DFT results

Compound; Symmetry; Method; Result
CdSiTeO6; P-31c; r2SCAN + SOC; "valence spin splitting 0.00 meV; valence spin splitting coefficient α 0.00 eV Å; conduction spin splitting 0.00 meV; conduction spin splitting coefficient α 0.00 eV Å"
K2TlRhCl6; R-3; r2SCAN + SOC; "valence spin splitting 0.00 meV; valence spin splitting coefficient α 0.00 eV Å; conduction spin splitting 0.00 meV; conduction spin splitting coefficient α 0.00 eV Å"
ZnAu2(CN)8·8H2O; P-1; r2SCAN + SOC; "valence spin splitting 0.00 meV; valence spin splitting coefficient α 0.00 eV Å; conduction spin splitting 0.00 meV; conduction spin splitting coefficient α 0.00 eV Å"
C14H14AgN5O3; P2/c; r2SCAN + SOC; "valence spin splitting 0.00 meV; valence spin splitting coefficient α 0.00 eV Å; conduction spin splitting 0.00 meV; conduction spin splitting coefficient α 0.00 eV Å"
NaBeZnAs2; C2/m; r2SCAN + SOC; "valence spin splitting 0.00 meV; valence spin splitting coefficient α 0.00 eV Å; conduction spin splitting 0.00 meV; conduction spin splitting coefficient α 0.00 eV Å"
Rb4V6O12(TeO6)(TeO3)2; R-3c; r2SCAN + SOC; "valence spin splitting 0.00 meV; valence spin splitting coefficient α 0.00 eV Å; conduction spin splitting 0.00 meV; conduction spin splitting coefficient α 0.00 eV Å"
AgZnInF6; P-31c; r2SCAN + SOC; "valence spin splitting 0.00 meV; valence spin splitting coefficient α 0.00 eV Å; conduction spin splitting 0.00 meV; conduction spin splitting coefficient α 0.00 eV Å"
ethylene glycol (C2H6O2); -; r2SCAN + SOC; "valence spin splitting 1 meV; conduction spin splitting 0.00 meV"